DFT results

[r²SCAN] MgCo2Ge2 [I4/mmm], (114) face, no spin: surface formation energy = 1.23 J/m^2
[r²SCAN] ScTiPt2 [I4/mmm]: heat of formation = -1.09 eV/atom
[r²SCAN] CaMgTe2 [R-3m], (21-34) face: surface formation energy = 0.45 J/m^2
[r²SCAN] Be2AlO2N [Cmc21]: modulus of rigidity (G) = 132 GPa, modulus of elasticity in tension = 325 GPa
[r2SCAN+rVV10] BiMoSbSe5 [P1]: ρ = 6.21 g/cc, energy relative to competing phases = 42 meV/atom, cohesive energy per atom = 3.57 eV/atom
[DD-r2SCANH] calciborite (CaB2O4) [Pccn]: theoretical band gap = 9.95 eV
[r2SCAN+rVV10] Bi2S5 [P1]: average volume per atom = 26.6 Å³ per atom
[r²SCAN] CoNi2Ge2 [P21/m]: average volume per atom = 12.8 Å³ per atom
[r2SCAN, harmonic] Mn4Rh3Pt [I4/mmm]: min. optical phonon freq. at Γ (DFT-r2SCAN, neg. if imag.) = 69 cm⁻¹, frequency of the top phonon branch at Γ at the r2SCAN level, ignoring LO-TO splitting = 251 cm⁻¹, lowest r2SCAN vibrational frequency among modes that double the unit cell (negative for an imaginary mode) = 69 cm⁻¹, r²SCAN minimum phonon frequency (negative if imaginary, otherwise set to 0) = 0 cm⁻¹, highest r2SCAN phonon frequency = 258 cm⁻¹, average phonon frequency (r2SCAN) = 169 cm⁻¹
[r2SCAN+rVV10] YRu3P4 [P21/c], no spin: heat of formation = -0.91 eV/atom
[r2SCAN+rVV10] PNO5 [I-4]: average volume per atom = 13.2 Å³ per atom
[r²SCAN] MnHf2TaN5 [C2/m]: theoretical band gap = 1.09 eV
[r2SCAN+rVV10] RuWO4N [C2]: ρ = 7.86 g/cc, energy relative to competing phases = 7 meV/atom, cohesive energy per atom = 6.07 eV/atom
[r2SCAN+rVV10] Ti2SeS2 [Cmc21]: net magnetization = 0.00 μ_B/atom
[r²SCAN] Zn24ScMo7O40 [P3], no spin: average volume per atom = 11.9 Å³ per atom
[r2SCAN+rVV10] Fr2SbH [Cmcm]: modulus of rigidity (G) = 8 GPa, modulus of elasticity in tension = 21 GPa